Calculated properties

tellurobismuthite (Bi2Te3), N(Te), Wyckoff 6c, local environment 3 × Bi and 2 × Te, avg. neighbor distance 3.36 Å
functional: r2SCAN+rVV10
dNN(N–Bi) at q = -1: 2.24 Å
off-center displacement of N (charge state -1): 0.96 Å